{"compound": "MgSeTe2Zn2", "space_group": "Imm2", "system": "+4.5% shear, axes [100] and [010]", "method": "r2SCAN", "static dielectric constant κ": 9.2}
{"compound": "AsCs2PSi", "space_group": "Ima2", "method": "r2SCAN", "static dielectric constant κ": 9.5}
{"compound": "MgSe3Te2Zn4", "space_group": "P1", "method": "r2SCAN", "static dielectric constant κ": 9.5}
{"compound": "AsLaO3", "space_group": "R3m", "method": "PBEsol", "static dielectric constant κ": 8.4}
{"compound": "CaIn4O8Sr", "space_group": "F-43m", "method": "r2SCAN", "static dielectric constant κ": 9.5}
{"compound": "AuCs2CuSe2", "space_group": "C2/m", "method": "r2SCAN+D3(BJ)-ATM", "static dielectric constant κ": 7.0}
{"compound": "Mg5S2Te3", "space_group": "I-4m2", "method": "PBEsol", "static dielectric constant κ": 8.0}
{"compound": "LaSSeTl", "space_group": "P-6m2", "method": "r2SCAN", "static dielectric constant κ": 22.1}
{"compound": "MgTe", "space_group": "Fm-3m", "system": "at 2 GPa", "method": "PBEsol", "static dielectric constant κ": 20.1, "expt.": "MgTe (β, wurtzite, P63mc) at ambient pressure: static permittivity 6.1"}
{"compound": "AtCa2O6Rb", "space_group": "R-3", "method": "r2SCAN+D3(BJ)-ATM", "static dielectric constant κ": 8.9}
{"compound": "Ag3HfNaS4", "space_group": "P-43m", "system": "+2.25% shear, axes [001] and [110]", "method": "PBEsol", "static dielectric constant κ": 7.1}
{"compound": "CaCs2O2", "space_group": "P-3m1", "method": "PBEsol", "static dielectric constant κ": 15.2}
{"compound": "I2KTl", "space_group": "R3m", "method": "r2SCAN", "static dielectric constant κ": 9.3}
{"compound": "alpha-cristobalite GeO2", "space_group": "P41212", "system": "(110) biaxial strain, ε = +1%", "method": "PBEsol", "static dielectric constant κ": 5.7, "expt.": "unstrained GeO2 (phase not stated): static permittivity 7.44 (in the basal plane, 298 K, infrared)"}
{"compound": "scheelite SrWO4", "space_group": "I41/a", "system": "+1.6% uniaxial strain along [110], other dimensions held", "method": "r2SCAN", "static dielectric constant κ": 8.8, "expt.": "unstrained SrWO4 (I41/a): static permittivity 7.9 (ceramic, microwave frequency)"}
{"compound": "AlGaIn2Se6", "space_group": "P1", "method": "r2SCAN", "static dielectric constant κ": 10.4}
{"compound": "C6CaMgN6O6Sr", "space_group": "R3", "method": "r2SCAN", "static dielectric constant κ": 9.8}
{"compound": "CaO6TeZr", "space_group": "P312", "method": "PBEsol", "static dielectric constant κ": 13.2}
{"compound": "CGaOY", "space_group": "R-3m", "system": "uniaxial strain ∥ [1-100]: -4.5%, transverse dimensions constant", "method": "r2SCAN", "static dielectric constant κ": 18.0}
{"compound": "LiIrSe2", "space_group": "P-3m1", "system": "on the lattice of LiIrS2", "method": "LDA", "remark": "doubtful", "static dielectric constant κ": 23.4}
{"compound": "GaIn3Mg2O8", "space_group": "R-3m", "system": "(11-20) biaxial strain, ε = -1.2%", "method": "r2SCAN", "static dielectric constant κ": 9.3}
{"compound": "F6SrTi", "space_group": "R-3m", "system": "(0001) biaxial strain, ε = -0.75%", "method": "SOGGA", "static dielectric constant κ": 18.3}
{"compound": "O2Te", "space_group": "C2", "system": "(100) biaxial strain, ε = -1.5%", "method": "PBEsol", "remark": "doubtful: it relaxed to a cell whose proportions differ from the given one's by over 8%", "static dielectric constant κ": 21.7, "expt.": "unstrained O2Te (P41212): static permittivity 23.4 (single crystal, 298 K)"}
{"compound": "CsHS", "space_group": "P21/m", "system": "(010) in-plane biaxial strain of +1%, no out-of-plane cell relaxation", "method": "r2SCAN", "static dielectric constant κ": 6.7}
{"compound": "Ba2In2O5", "space_group": "Ima2", "system": "+2.4% uniaxial strain along [100]", "method": "PBEsol", "remark": "doubtful", "static dielectric constant κ": 16.5}
{"compound": "KRhTe2", "space_group": "P-3m1", "method": "r2SCAN+D3(BJ)-ATM", "remark": "doubtful", "static dielectric constant κ": 13.9}
{"compound": "AlNbO4", "space_group": "I-4m2", "system": "relaxed from the Imm2 structure", "method": "r2SCAN+D3(BJ)", "static dielectric constant κ": 21.4, "expt.": "AlNbO4 (C2/m): static permittivity 12 (ceramic, at microwave frequency)"}
{"compound": "CsF3Li2", "space_group": "I4/mmm", "method": "PBEsol", "static dielectric constant κ": 11.9}
{"compound": "LiO2Ta", "space_group": "P63/mmc", "method": "PBEsol", "static dielectric constant κ": 13.9}
{"compound": "Ag3NbS4", "space_group": "I-43m", "method": "PBEsol", "remark": "doubtful", "static dielectric constant κ": 23.8}
{"compound": "LaO3Sc", "space_group": "P21/m", "method": "PBEsol", "static dielectric constant κ": 15.5, "expt.": "LaO3Sc (Pnma): static permittivity 30 (298 K)"}
{"compound": "Ba3La4O9", "space_group": "R3", "method": "r2SCAN", "static dielectric constant κ": 29.0}